| Formula | Space group | Case | Method | Remark | net spin magnetization integrated over the cell [Bohr magnetons] | Maximum local spin moment [Bohr magnetons] |
|---|---|---|---|---|---|---|
| ordered In0.6Ga0.2Al0.2As | Cm, monoclinic | neutral In on the As site (In_As) (next to 3 Al and 1 In), 30-atom supercell | LAK | doubtful | 0.444 | 0.156 |